Simulation summary

Q: What does r2SCAN+rVV10 give for a surface O atom (bonded to 2 Al, and to Al of the adsorbate; level with the adsorbate-free surface's top heavy atom; one of 2 alike) beside the adsorbed product of the step O-H* + O-AlEt2* → (O)2AlEt* + C2H6 (earlier: AlEt3 monomer binds at O-H and loses Et as C2H6) on hydroxylated α-Al$_{2}$O$_{3}$(0001) (15.3 bridging OH/nm²) (adsorbate coverage of 0.73 per nm²) (remark: the product may have lower forms)?
A: The minimum O–Al bond length is 1.78 Å, the max. O-Al bond distance is 1.89 Å and the interatomic distance of the O-Al bond (substrate to adsorbate) is 1.73 Å.